rev-vdW-DF2 gives Sb substituting for Se (SbSe) (site 1 of 6) in PdTaNbSe$_6$ (#8) (1 in 30) (remark: doubtful: it includes the strain energy of another functional's geometry) a ΔE$_{sub}$ of 1.48 eV.
MACE-MPA-0 (machine-learned potential) gives FeNi$_2$(110) surface (#47) (6.0 Å film) a surface energy γ of 2.10 J m⁻².
EAM (force field) gives Ag(111) surface (18.7 Å film) a surface energy γ of 0.62 J m⁻². Measurements on Ag (Fm-3m) find a mean surface energy of 1.14 J/m² (crystal-vapor).
r2SCAN+rVV10 predicts that a neutral Sb monovacancy (VSb) (site 2 of 4) in In$_5$AlSb$_6$ (#25) (24-atom cell) has a calculated gap between the highest occupied and lowest unoccupied levels of 0.000 eV.